Simulation summary

transition-state theory with Eckart tunneling on r2SCAN-D4//ωB97X-D3(BJ) gives gas-phase ligand exchange between SiHCl3 and AlI3 to form SiHCl2I and AlClI2 (remark: not checked against measurements) a log₁₀ of the second-order rate constant (cm³ molecule⁻¹ s⁻¹) in the infinite-pressure limit at 100 °C of -23.3, a log₁₀ of the second-order rate constant (cm³ molecule⁻¹ s⁻¹) in the infinite-pressure limit at 200 °C of -21.6, a log₁₀ of the second-order rate constant (cm³ molecule⁻¹ s⁻¹) in the infinite-pressure limit at 300 °C of -20.5 and a log₁₀ of the second-order rate constant (cm³ molecule⁻¹ s⁻¹) in the infinite-pressure limit at 400 °C of -19.7.
transition-state theory with Eckart tunneling on CCSD(T)//ωB97X-D3(BJ) gives the gas-phase protolysis IrCp(CO)2 + HCl → IrCl(CO)2 + CpH (remark: the same calculation in ωB97M-V missed its lab check on rates; a lower saddle may exist; its basis overbinds saddles with such heavy atoms, so the barrier is probably too low) a log₁₀ of the second-order rate constant (cm³ molecule⁻¹ s⁻¹) in the infinite-pressure limit at 100 °C of -33.7, a log₁₀ of the second-order rate constant (cm³ molecule⁻¹ s⁻¹) in the infinite-pressure limit at 200 °C of -29.5, a log₁₀ of the second-order rate constant (cm³ molecule⁻¹ s⁻¹) in the infinite-pressure limit at 300 °C of -26.7 and a log₁₀ of the second-order rate constant (cm³ molecule⁻¹ s⁻¹) in the infinite-pressure limit at 400 °C of -24.7.
transition-state theory with Eckart tunneling on PW6B95-D3(BJ)//ωB97X-D3(BJ) predicts that the gas-phase reaction Si(OCH3)3(CH2CH2CH3) + cyclo[OSiH2OSiH2OSiH2OSiH2] → Si(OCH3)2(CH2CH2CH3)(OSiH2OSiH2OSiH2OSiH2OCH3) (second reactant: a molecular model of a siloxane ring of four Si; surface modeled: silica) (remark: not checked against measurements) has a log₁₀ of the second-order rate constant (cm³ molecule⁻¹ s⁻¹) in the infinite-pressure limit at 100 °C of -28.3, a log₁₀ of the second-order rate constant (cm³ molecule⁻¹ s⁻¹) in the infinite-pressure limit at 200 °C of -26.1, a log₁₀ of the second-order rate constant (cm³ molecule⁻¹ s⁻¹) in the infinite-pressure limit at 300 °C of -24.5 and a log₁₀ of the second-order rate constant (cm³ molecule⁻¹ s⁻¹) in the infinite-pressure limit at 400 °C of -23.4.
transition-state theory with Eckart tunneling on ωB97M-V//ωB97X-D3(BJ) predicts that the gas-phase oxidative addition of H2 to MoBr4 to form MoH2Br4 (remark: this method missed its lab check on rates; part of the path wasn't followed, so the barrier may be higher; needs a change of spin, so may be far slower; may be far slower at low pressure; a path in another spin may be far faster) has a log₁₀ k_∞ at 100 °C (singlet PES, k_∞ in cm³ molec⁻¹ s⁻¹) of -39.0, a log₁₀ k_∞ at 200 °C (singlet PES, k_∞ in cm³ molec⁻¹ s⁻¹) of -33.3, a log₁₀ k_∞ at 300 °C (singlet PES, k_∞ in cm³ molec⁻¹ s⁻¹) of -29.5 and a log₁₀ k_∞ at 400 °C (singlet PES, k_∞ in cm³ molec⁻¹ s⁻¹) of -26.9.
transition-state theory with Eckart tunneling on PBE0-D3(BJ)//ωB97X-D3(BJ) gives the gas-phase oxidative addition of Si2H6 to Co(CO)2(NO) to form Co(SiH3)2(CO)2(NO) (remark: the same calculation in ωB97M-V missed its lab check on rates; spin-contaminated; overstated, as the saddle lies below the reactants; may be far slower at low pressure) a log₁₀ of the second-order rate constant (cm³ molecule⁻¹ s⁻¹) in the infinite-pressure limit at 100 °C of -13.7, a log₁₀ of the second-order rate constant (cm³ molecule⁻¹ s⁻¹) in the infinite-pressure limit at 200 °C of -14.0, a log₁₀ of the second-order rate constant (cm³ molecule⁻¹ s⁻¹) in the infinite-pressure limit at 300 °C of -14.3 and a log₁₀ of the second-order rate constant (cm³ molecule⁻¹ s⁻¹) in the infinite-pressure limit at 400 °C of -14.4.
transition-state theory with Eckart tunneling on r2SCAN-D4//ωB97X-D3(BJ) predicts that the gas-phase reaction C6H5NH2 + Si(OCH3)(OSiH3)3 → CH3OH + Si(OSiH3)3(NHC6H5) (second reactant: a molecular model of a methoxy group; surface modeled: silica) (remark: not checked against measurements) has a log₁₀ of the second-order rate constant (cm³ molecule⁻¹ s⁻¹) in the infinite-pressure limit at 100 °C of -37.2, a log₁₀ of the second-order rate constant (cm³ molecule⁻¹ s⁻¹) in the infinite-pressure limit at 200 °C of -33.2, a log₁₀ of the second-order rate constant (cm³ molecule⁻¹ s⁻¹) in the infinite-pressure limit at 300 °C of -30.5 and a log₁₀ of the second-order rate constant (cm³ molecule⁻¹ s⁻¹) in the infinite-pressure limit at 400 °C of -28.6.
transition-state theory with Eckart tunneling on PBE0-D3(BJ)//ωB97X-D3(BJ) predicts that the gas-phase reaction IrF6 + HCl → IrClF5 + HF (remark: the same calculation in ωB97M-V missed its lab check on rates; one step's saddle wasn't found in DFT; strong spin-orbit coupling is left out) has a log₁₀ of the second-order rate constant (cm³ molecule⁻¹ s⁻¹) in the infinite-pressure limit at 100 °C of -29.7, a log₁₀ of the second-order rate constant (cm³ molecule⁻¹ s⁻¹) in the infinite-pressure limit at 200 °C of -25.7, a log₁₀ of the second-order rate constant (cm³ molecule⁻¹ s⁻¹) in the infinite-pressure limit at 300 °C of -23.1 and a log₁₀ of the second-order rate constant (cm³ molecule⁻¹ s⁻¹) in the infinite-pressure limit at 400 °C of -21.3.
transition-state theory with Eckart tunneling on PBE0-D3(BJ)//ωB97X-D3(BJ) gives the gas-phase insertion RhCl3 + SiH2 → Rh(SiH2Cl)Cl2 (remark: the same calculation in ωB97M-V missed its lab check on rates; in ωB97M-V at 300 °C it's limited by collisions, so only an upper bound; a ground state's spin is unsure; needs a change of spin, so may be far slower; overstated, as the saddle lies below the reactants; may be far slower at low pressure) a log₁₀ k_∞ at 100 °C (singlet PES, k_∞ in cm³ molec⁻¹ s⁻¹) of -9.4, a log₁₀ k_∞ at 200 °C (singlet PES, k_∞ in cm³ molec⁻¹ s⁻¹) of -9.3, a log₁₀ k_∞ at 300 °C (singlet PES, k_∞ in cm³ molec⁻¹ s⁻¹) of -9.3 and a log₁₀ k_∞ at 400 °C (singlet PES, k_∞ in cm³ molec⁻¹ s⁻¹) of -9.2.
transition-state theory with Eckart tunneling on PBE0-D3(BJ)//ωB97X-D3(BJ) predicts that the gas-phase reaction WF6 + SiCl(OSiH3)3 → WClF5 + SiF(OSiH3)3 (second reactant: a molecular model of a chloride; surface modeled: silica) (remark: not checked against measurements) has a log₁₀ of the second-order rate constant (cm³ molecule⁻¹ s⁻¹) in the infinite-pressure limit at 100 °C of -34.3, a log₁₀ of the second-order rate constant (cm³ molecule⁻¹ s⁻¹) in the infinite-pressure limit at 200 °C of -30.6, a log₁₀ of the second-order rate constant (cm³ molecule⁻¹ s⁻¹) in the infinite-pressure limit at 300 °C of -28.1 and a log₁₀ of the second-order rate constant (cm³ molecule⁻¹ s⁻¹) in the infinite-pressure limit at 400 °C of -26.3.
transition-state theory with Eckart tunneling on PBE0-D3(BJ)//ωB97X-D3(BJ) predicts that gas-phase ligand exchange between TiI4 and SiCl4 to form TiClI3 and SiCl3I (remark: not checked against measurements) has a log₁₀ of the second-order rate constant (cm³ molecule⁻¹ s⁻¹) in the infinite-pressure limit at 100 °C of -30.3, a log₁₀ of the second-order rate constant (cm³ molecule⁻¹ s⁻¹) in the infinite-pressure limit at 200 °C of -27.0, a log₁₀ of the second-order rate constant (cm³ molecule⁻¹ s⁻¹) in the infinite-pressure limit at 300 °C of -24.8 and a log₁₀ of the second-order rate constant (cm³ molecule⁻¹ s⁻¹) in the infinite-pressure limit at 400 °C of -23.2.
transition-state theory with Eckart tunneling on PW6B95-D3(BJ)//ωB97X-D3(BJ) predicts that the gas-phase protolysis MoOF4 + HN(CH3)2 → MoO(N(CH3)2)F3 + HF (remark: the same calculation in ωB97M-V missed its lab check on rates) has a log₁₀ of the second-order rate constant (cm³ molecule⁻¹ s⁻¹) in the infinite-pressure limit at 100 °C of -18.4, a log₁₀ of the second-order rate constant (cm³ molecule⁻¹ s⁻¹) in the infinite-pressure limit at 200 °C of -17.5, a log₁₀ of the second-order rate constant (cm³ molecule⁻¹ s⁻¹) in the infinite-pressure limit at 300 °C of -16.9 and a log₁₀ of the second-order rate constant (cm³ molecule⁻¹ s⁻¹) in the infinite-pressure limit at 400 °C of -16.5.
transition-state theory with Eckart tunneling on CCSD(T)//ωB97X-D3(BJ) gives the gas-phase protolysis NbCl5 + CH3OH → Nb(CH3O)Cl4 + HCl (remark: the same calculation in ωB97M-V missed its lab check on rates; its basis overbinds saddles with such heavy atoms, so the barrier is probably too low) a log₁₀ of the second-order rate constant (cm³ molecule⁻¹ s⁻¹) in the infinite-pressure limit at 100 °C of -13.6, a log₁₀ of the second-order rate constant (cm³ molecule⁻¹ s⁻¹) in the infinite-pressure limit at 200 °C of -13.6, a log₁₀ of the second-order rate constant (cm³ molecule⁻¹ s⁻¹) in the infinite-pressure limit at 300 °C of -13.6 and a log₁₀ of the second-order rate constant (cm³ molecule⁻¹ s⁻¹) in the infinite-pressure limit at 400 °C of -13.6.
transition-state theory with Eckart tunneling on r2SCAN-D4//ωB97X-D3(BJ) gives the gas-phase oxidative-addition reaction [Rh(acac)(CO)] + CH3CH2I → [Rh(C2H5)(acac)I(CO)] (acac: acetylacetonate) (remark: the same calculation in ωB97M-V missed its lab check on rates; overstated, as the saddle lies below the reactants; may be far slower at low pressure; backside and radical paths weren't searched) a log₁₀ of the second-order rate constant (cm³ molecule⁻¹ s⁻¹) in the infinite-pressure limit at 100 °C of -9.6, a log₁₀ of the second-order rate constant (cm³ molecule⁻¹ s⁻¹) in the infinite-pressure limit at 200 °C of -9.9, a log₁₀ of the second-order rate constant (cm³ molecule⁻¹ s⁻¹) in the infinite-pressure limit at 300 °C of -10.6 and a log₁₀ of the second-order rate constant (cm³ molecule⁻¹ s⁻¹) in the infinite-pressure limit at 400 °C of -11.2.
transition-state theory with Eckart tunneling on PW6B95-D3(BJ)//ωB97X-D3(BJ) gives the gas-phase silylation AlCl3 + SiH4 → Al(SiH3)Cl2 + HCl (remark: not checked against measurements) a log₁₀ of the second-order rate constant (cm³ molecule⁻¹ s⁻¹) in the infinite-pressure limit at 100 °C of -33.6, a log₁₀ of the second-order rate constant (cm³ molecule⁻¹ s⁻¹) in the infinite-pressure limit at 200 °C of -29.1, a log₁₀ of the second-order rate constant (cm³ molecule⁻¹ s⁻¹) in the infinite-pressure limit at 300 °C of -26.1 and a log₁₀ of the second-order rate constant (cm³ molecule⁻¹ s⁻¹) in the infinite-pressure limit at 400 °C of -24.0.
transition-state theory with Eckart tunneling on ωB97M-V//ωB97X-D3(BJ) predicts that the gas-phase reaction MoF6 + H2O2 → Mo(OOH)F5 + HF (remark: this method missed its lab check on rates) has a log₁₀ of the second-order rate constant (cm³ molecule⁻¹ s⁻¹) in the infinite-pressure limit at 100 °C of -22.3, a log₁₀ of the second-order rate constant (cm³ molecule⁻¹ s⁻¹) in the infinite-pressure limit at 200 °C of -20.5, a log₁₀ of the second-order rate constant (cm³ molecule⁻¹ s⁻¹) in the infinite-pressure limit at 300 °C of -19.3 and a log₁₀ of the second-order rate constant (cm³ molecule⁻¹ s⁻¹) in the infinite-pressure limit at 400 °C of -18.5.
transition-state theory with Eckart tunneling on r2SCAN-D4//ωB97X-D3(BJ) predicts that the gas-phase silylation Ir(acac)(CO)2 + SiH4 → Ir(SiH3)(CO)2 + Hacac (Hacac: acetylacetone (enol), acac: acetylacetonate) (remark: not checked against measurements) has a log₁₀ of the second-order rate constant (cm³ molecule⁻¹ s⁻¹) in the infinite-pressure limit at 100 °C of -26.8, a log₁₀ of the second-order rate constant (cm³ molecule⁻¹ s⁻¹) in the infinite-pressure limit at 200 °C of -23.7, a log₁₀ of the second-order rate constant (cm³ molecule⁻¹ s⁻¹) in the infinite-pressure limit at 300 °C of -21.7 and a log₁₀ of the second-order rate constant (cm³ molecule⁻¹ s⁻¹) in the infinite-pressure limit at 400 °C of -20.2.
transition-state theory with Eckart tunneling on r2SCAN-D4//ωB97X-D3(BJ) predicts that the gas-phase oxidative addition of H2O to IrCl(CO)2 to form IrH(OH)Cl(CO)2 (remark: the same calculation in ωB97M-V missed its lab check on rates; may be far slower at low pressure) has a log₁₀ of the second-order rate constant (cm³ molecule⁻¹ s⁻¹) in the infinite-pressure limit at 100 °C of -16.2, a log₁₀ of the second-order rate constant (cm³ molecule⁻¹ s⁻¹) in the infinite-pressure limit at 200 °C of -15.8, a log₁₀ of the second-order rate constant (cm³ molecule⁻¹ s⁻¹) in the infinite-pressure limit at 300 °C of -15.4 and a log₁₀ of the second-order rate constant (cm³ molecule⁻¹ s⁻¹) in the infinite-pressure limit at 400 °C of -15.1.
transition-state theory with Eckart tunneling on ωB97M-V//ωB97X-D3(BJ) gives the gas-phase reaction Al(CH3CH(CH3)O)(CH3)2 + Si(OH)3(Si(OH)3) → Al(Si(OH)3)(CH3)2 + Si(OH)3(OCH(CH3)2) (second reactant: a molecular model of an oxygen vacancy, which is an Si-Si bond; surface modeled: silica) (remark: not checked against measurements; the pair has a much lower bound form, so the molecule may stay on the site instead; another of the model's groups binds in the highest saddle, which may lie too low; overstated, as the saddle lies below the reactants) a log₁₀ of the second-order rate constant (cm³ molecule⁻¹ s⁻¹) in the infinite-pressure limit at 100 °C of -13.6, a log₁₀ of the second-order rate constant (cm³ molecule⁻¹ s⁻¹) in the infinite-pressure limit at 200 °C of -14.5, a log₁₀ of the second-order rate constant (cm³ molecule⁻¹ s⁻¹) in the infinite-pressure limit at 300 °C of -15.1 and a log₁₀ of the second-order rate constant (cm³ molecule⁻¹ s⁻¹) in the infinite-pressure limit at 400 °C of -15.5.
transition-state theory with Eckart tunneling on PW6B95-D3(BJ)//ωB97X-D3(BJ) gives the gas-phase oxidative addition of H2O to Co(CH2CHCH2)(CO)2 to form CoH(CH2CHCH2)(OH)(CO)2 (remark: the same calculation in ωB97M-V missed its lab check on rates; may be far slower at low pressure) a log₁₀ of the second-order rate constant (cm³ molecule⁻¹ s⁻¹) in the infinite-pressure limit at 100 °C of -36.0, a log₁₀ of the second-order rate constant (cm³ molecule⁻¹ s⁻¹) in the infinite-pressure limit at 200 °C of -31.3, a log₁₀ of the second-order rate constant (cm³ molecule⁻¹ s⁻¹) in the infinite-pressure limit at 300 °C of -28.1 and a log₁₀ of the second-order rate constant (cm³ molecule⁻¹ s⁻¹) in the infinite-pressure limit at 400 °C of -25.9.
transition-state theory with Eckart tunneling on PW6B95-D3(BJ)//ωB97X-D3(BJ) gives the gas-phase reaction MoCl5 + Si(NH2)(OSiH3)3 → Mo(NH2)Cl4 + SiCl(OSiH3)3 (second reactant: a molecular model of an amino group on oxide; surface modeled: silicon oxynitride) (remark: not checked against measurements; overstated, as the saddle lies below the reactants) a log₁₀ of the second-order rate constant (cm³ molecule⁻¹ s⁻¹) in the infinite-pressure limit at 100 °C of -18.0, a log₁₀ of the second-order rate constant (cm³ molecule⁻¹ s⁻¹) in the infinite-pressure limit at 200 °C of -17.9, a log₁₀ of the second-order rate constant (cm³ molecule⁻¹ s⁻¹) in the infinite-pressure limit at 300 °C of -17.8 and a log₁₀ of the second-order rate constant (cm³ molecule⁻¹ s⁻¹) in the infinite-pressure limit at 400 °C of -17.7.
transition-state theory with Eckart tunneling on r2SCAN-D4//ωB97X-D3(BJ) predicts that the homogeneous gas-phase silylation step YCl3 + Si2H6 → Y(SiH3)Cl2 + SiH3Cl (remark: not checked against measurements) has a log₁₀ of the second-order rate constant (cm³ molecule⁻¹ s⁻¹) in the infinite-pressure limit at 100 °C of -28.7, a log₁₀ of the second-order rate constant (cm³ molecule⁻¹ s⁻¹) in the infinite-pressure limit at 200 °C of -24.9, a log₁₀ of the second-order rate constant (cm³ molecule⁻¹ s⁻¹) in the infinite-pressure limit at 300 °C of -22.9 and a log₁₀ of the second-order rate constant (cm³ molecule⁻¹ s⁻¹) in the infinite-pressure limit at 400 °C of -21.5.
transition-state theory with Eckart tunneling on PBE0-D3(BJ)//ωB97X-D3(BJ) gives the gas-phase reaction CoCp2 + SiH(NH2)3 → CoHCp + Si(NH2)3(cyclo[CHCHCHCHCH]) (second reactant: a molecular model of a hydride on nitride; surface modeled: silicon nitride) (remark: not checked against measurements; another of the model's groups binds in the highest saddle, which may lie too low; needs a change of spin, so may be far slower) a log10 of the high-pressure-limit rate constant (cm³ molecule⁻¹ s⁻¹) at 100 °C on the quartet surface of -27.1, a log10 of the high-pressure-limit rate constant (cm³ molecule⁻¹ s⁻¹) at 200 °C on the quartet surface of -24.7, a log10 of the high-pressure-limit rate constant (cm³ molecule⁻¹ s⁻¹) at 300 °C on the quartet surface of -23.1 and a log10 of the high-pressure-limit rate constant (cm³ molecule⁻¹ s⁻¹) at 400 °C on the quartet surface of -21.9.
transition-state theory with Eckart tunneling on r2SCAN-D4//ωB97X-D3(BJ) gives the gas-phase reaction C6H5NH2 + SiCl(OSiH3)3 → HCl + Si(OSiH3)3(NHC6H5) (second reactant: a molecular model of a chloride; surface modeled: silica) (remark: not checked against measurements) a log₁₀ of the second-order rate constant (cm³ molecule⁻¹ s⁻¹) in the infinite-pressure limit at 100 °C of -24.5, a log₁₀ of the second-order rate constant (cm³ molecule⁻¹ s⁻¹) in the infinite-pressure limit at 200 °C of -23.1, a log₁₀ of the second-order rate constant (cm³ molecule⁻¹ s⁻¹) in the infinite-pressure limit at 300 °C of -22.1 and a log₁₀ of the second-order rate constant (cm³ molecule⁻¹ s⁻¹) in the infinite-pressure limit at 400 °C of -21.4.
transition-state theory with Eckart tunneling on PW6B95-D3(BJ)//ωB97X-D3(BJ) gives the gas-phase silylation Mo(CH2CHCH2)Cp(CO)2 + Si2H6 → Mo(SiH3)Cp(CO)2 + SiH3CH2CHCH2 (remark: not checked against measurements) a log₁₀ of the second-order rate constant (cm³ molecule⁻¹ s⁻¹) in the infinite-pressure limit at 100 °C of -40.4, a log₁₀ of the second-order rate constant (cm³ molecule⁻¹ s⁻¹) in the infinite-pressure limit at 200 °C of -35.1, a log₁₀ of the second-order rate constant (cm³ molecule⁻¹ s⁻¹) in the infinite-pressure limit at 300 °C of -31.7 and a log₁₀ of the second-order rate constant (cm³ molecule⁻¹ s⁻¹) in the infinite-pressure limit at 400 °C of -29.2.
transition-state theory with Eckart tunneling on ωB97M-V//ωB97X-D3(BJ) predicts that the gas-phase addition MoOF4 + SiH2Cl2 → Mo(SiH2ClO)ClF4 (remark: not checked against measurements; may be far slower at low pressure) has a log₁₀ of the second-order rate constant (cm³ molecule⁻¹ s⁻¹) in the infinite-pressure limit at 100 °C of -31.9, a log₁₀ of the second-order rate constant (cm³ molecule⁻¹ s⁻¹) in the infinite-pressure limit at 200 °C of -28.3, a log₁₀ of the second-order rate constant (cm³ molecule⁻¹ s⁻¹) in the infinite-pressure limit at 300 °C of -25.9 and a log₁₀ of the second-order rate constant (cm³ molecule⁻¹ s⁻¹) in the infinite-pressure limit at 400 °C of -24.2.
transition-state theory with Eckart tunneling on PW6B95-D3(BJ)//ωB97X-D3(BJ) gives the gas-phase reaction Si(OCH3)3(CH2CH2CH3) + Si(OH)3(Si(OH)3) → Si(OCH3)2(Si(OH)3)(CH2CH2CH3) + Si(OH)3(OCH3) (second reactant: a molecular model of an oxygen vacancy, which is an Si-Si bond; surface modeled: silica) (remark: not checked against measurements) a log₁₀ of the second-order rate constant (cm³ molecule⁻¹ s⁻¹) in the infinite-pressure limit at 100 °C of -35.2, a log₁₀ of the second-order rate constant (cm³ molecule⁻¹ s⁻¹) in the infinite-pressure limit at 200 °C of -31.7, a log₁₀ of the second-order rate constant (cm³ molecule⁻¹ s⁻¹) in the infinite-pressure limit at 300 °C of -29.4 and a log₁₀ of the second-order rate constant (cm³ molecule⁻¹ s⁻¹) in the infinite-pressure limit at 400 °C of -27.7.
transition-state theory with Eckart tunneling on PBE0-D3(BJ)//ωB97X-D3(BJ) gives the gas-phase reaction GaF3 + HCOOH → Ga(HCOO)F2 + HF (remark: the same calculation in ωB97M-V missed its lab check on rates; in ωB97M-V at 300 °C it's limited by collisions, so only an upper bound; overstated, as the saddle lies below the reactants) a log₁₀ of the second-order rate constant (cm³ molecule⁻¹ s⁻¹) in the infinite-pressure limit at 100 °C of -9.4, a log₁₀ of the second-order rate constant (cm³ molecule⁻¹ s⁻¹) in the infinite-pressure limit at 200 °C of -9.4, a log₁₀ of the second-order rate constant (cm³ molecule⁻¹ s⁻¹) in the infinite-pressure limit at 300 °C of -9.5 and a log₁₀ of the second-order rate constant (cm³ molecule⁻¹ s⁻¹) in the infinite-pressure limit at 400 °C of -9.8.
transition-state theory with Eckart tunneling on PW6B95-D3(BJ)//ωB97X-D3(BJ) gives the gas-phase reaction Hf(CH3)2Cp2 + cyclo[OSiH2OSiH2OSiH2] → Hf(OSiH2OSiH2OSiH2CH3)(CH3)Cp2 (second reactant: a molecular model of a siloxane ring of three Si; surface modeled: silica) (remark: not checked against measurements) a log₁₀ of the second-order rate constant (cm³ molecule⁻¹ s⁻¹) in the infinite-pressure limit at 100 °C of -25.8, a log₁₀ of the second-order rate constant (cm³ molecule⁻¹ s⁻¹) in the infinite-pressure limit at 200 °C of -24.0, a log₁₀ of the second-order rate constant (cm³ molecule⁻¹ s⁻¹) in the infinite-pressure limit at 300 °C of -22.8 and a log₁₀ of the second-order rate constant (cm³ molecule⁻¹ s⁻¹) in the infinite-pressure limit at 400 °C of -21.9.
transition-state theory with Eckart tunneling on ωB97M-V//ωB97X-D3(BJ) predicts that the formation of W(SiH2ClO)ClF4 from WOF4 and SiH2Cl2 via gas-phase addition (remark: not checked against measurements; may be far slower at low pressure) has a log₁₀ of the second-order rate constant (cm³ molecule⁻¹ s⁻¹) in the infinite-pressure limit at 100 °C of -26.2, a log₁₀ of the second-order rate constant (cm³ molecule⁻¹ s⁻¹) in the infinite-pressure limit at 200 °C of -23.8, a log₁₀ of the second-order rate constant (cm³ molecule⁻¹ s⁻¹) in the infinite-pressure limit at 300 °C of -22.2 and a log₁₀ of the second-order rate constant (cm³ molecule⁻¹ s⁻¹) in the infinite-pressure limit at 400 °C of -21.1.
transition-state theory with Eckart tunneling on PBE0-D3(BJ)//ωB97X-D3(BJ) predicts that the gas-phase ligand exchange MoH2Cp2 + Zn(C2H5)2 → MoH(C2H5)Cp2 + ZnH(C2H5) (remark: not checked against measurements; part of the path wasn't followed, so the barrier may be higher) has a log₁₀ of the second-order rate constant (cm³ molecule⁻¹ s⁻¹) in the infinite-pressure limit at 100 °C of -37.6, a log₁₀ of the second-order rate constant (cm³ molecule⁻¹ s⁻¹) in the infinite-pressure limit at 200 °C of -33.1, a log₁₀ of the second-order rate constant (cm³ molecule⁻¹ s⁻¹) in the infinite-pressure limit at 300 °C of -30.1 and a log₁₀ of the second-order rate constant (cm³ molecule⁻¹ s⁻¹) in the infinite-pressure limit at 400 °C of -28.0.
transition-state theory with Eckart tunneling on ωB97M-V//ωB97X-D3(BJ) gives the gas-phase silylation Rh(C2H4)2Cp + SiH4 → Rh(C2H4)2(SiH3) + CpH (remark: not checked against measurements; a lower saddle may exist) a log₁₀ of the second-order rate constant (cm³ molecule⁻¹ s⁻¹) in the infinite-pressure limit at 100 °C of -33.5, a log₁₀ of the second-order rate constant (cm³ molecule⁻¹ s⁻¹) in the infinite-pressure limit at 200 °C of -29.2, a log₁₀ of the second-order rate constant (cm³ molecule⁻¹ s⁻¹) in the infinite-pressure limit at 300 °C of -26.4 and a log₁₀ of the second-order rate constant (cm³ molecule⁻¹ s⁻¹) in the infinite-pressure limit at 400 °C of -24.4.
transition-state theory with Eckart tunneling on PBE0-D3(BJ)//ωB97X-D3(BJ) gives the gas-phase ligand exchange Ir(acac)(CO)2 + Al(CH3)2Cl → IrCl(CO)2 + Al(acac)(CH3)2 (acac: acetylacetonate) (remark: not checked against measurements; overstated, as the saddle lies below the reactants) a log₁₀ of the second-order rate constant (cm³ molecule⁻¹ s⁻¹) in the infinite-pressure limit at 100 °C of -10.3, a log₁₀ of the second-order rate constant (cm³ molecule⁻¹ s⁻¹) in the infinite-pressure limit at 200 °C of -11.4, a log₁₀ of the second-order rate constant (cm³ molecule⁻¹ s⁻¹) in the infinite-pressure limit at 300 °C of -12.1 and a log₁₀ of the second-order rate constant (cm³ molecule⁻¹ s⁻¹) in the infinite-pressure limit at 400 °C of -12.6.